First-principles data

Task: estimate the DFT-r2SCAN result for SrCaRu$_{2}$O$_{8}$ in P$\bar{3}$m1, #164.
Answer: d$_{NN}$(Ru–O) 1.75 angstrom, d$_{NN}$(Ca–O) 2.32 angstrom and d$_{NN}$(Sr–O) 2.60 angstrom

Task: estimate the DFT-r2SCAN result for Cu$_{2}$Au$_{6}$Zn in P4$_{2}$/mnm, #136.
Answer: d$_{NN}$(Au–Zn) 2.64 angstrom and d$_{NN}$(Cu–Au) 2.74 angstrom

Task: estimate the DFT-r2SCAN result for PuNi2Si2 in I4/mmm.
Answer: d$_{NN}$(Ni–Si) 2.30 angstrom and d$_{NN}$(Pu–Si) 3.05 angstrom

Task: estimate the DFT-r2SCAN result for Na$_{2}$LiP in P6$_{3}$/mmc, #194.
Answer: d$_{NN}$(Li–P) 2.63 angstrom and NN Na–Na separation 2.92 angstrom

Task: estimate the DFT-r2SCAN result for ScRhSn in P$\bar{6}$2m, #189.
Answer: d$_{NN}$(Rh–Sn) 2.70 angstrom and d$_{NN}$(Sc–Rh) 2.88 angstrom

Q: What does r2SCAN+rVV10 give for Cd$_{3}$PI$_{2}$Cl in Pm, #6?
A: The d$_{NN}$(Cd–P) is 2.46 angstrom, the d$_{NN}$(Cd–Cl) is 2.68 angstrom and the d$_{NN}$(Cd–I) is 2.80 angstrom.

Task: estimate the r2SCAN+rVV10 result for MnTeS in P2/m, #10.
Answer: d$_{NN}$(Mn–S) 2.35 angstrom and d$_{NN}$(Mn–Te) 2.71 angstrom

Task: estimate the r2SCAN+rVV10 result for Y$_{6}$WTe$_{2}$ in P$\bar{6}$2m, #189.
Answer: d$_{NN}$(Y–W) 2.89 angstrom and d$_{NN}$(Y–Te) 3.20 angstrom

Q: What does DFT-r2SCAN give for AgSe$_{2}$O$_{5}$ in Pbcn, #60?
A: The d$_{NN}$(Se–O) is 1.66 angstrom and the d$_{NN}$(Ag–O) is 2.12 angstrom.

Task: estimate the DFT-r2SCAN result for Pd$_{9}$Ag$_{2}$Sn in P4/mmm, #123.
Answer: d$_{NN}$(Pd–Ag) 2.78 angstrom, NN Pd–Pd separation 2.78 angstrom and d$_{NN}$(Pd–Sn) 2.78 angstrom

Task: estimate the DFT-r2SCAN result for MnAu3 in I4/mmm.
Answer: NN Au–Au separation 2.86 angstrom and d$_{NN}$(Mn–Au) 2.86 angstrom

Q: What does DFT-r2SCAN give for Zr$_{2}$FeP in P2$_{1}$/m, #11?
A: The d$_{NN}$(Fe–P) is 2.35 angstrom and the d$_{NN}$(Zr–Fe) is 2.67 angstrom.

Task: estimate the DFT-r2SCAN result for MnN in C2/m.
Answer: d$_{NN}$(Mn–N) 1.95 angstrom

Task: estimate the DFT-r2SCAN result for Pb$_{5}$Ge$_{3}$O$_{11}$ in P$\bar{6}$, #174.
Answer: d$_{NN}$(Ge–O) 1.73 angstrom and d$_{NN}$(Pb–O) 2.19 angstrom

Task: estimate the DFT-r2SCAN result for Tl$_{3}$Cu$_{2}$F$_{7}$ in I4/mmm, #139.
Answer: d$_{NN}$(Cu–F) 1.88 angstrom and d$_{NN}$(Tl–F) 2.83 angstrom

Q: What does r2SCAN+rVV10 give for TlSnAsTe$_{3}$ in P2$_{1}$/m, #11?
A: The d$_{NN}$(As–Te) is 2.60 angstrom, the d$_{NN}$(Sn–Te) is 3.02 angstrom and the d$_{NN}$(Tl–Te) is 3.33 angstrom.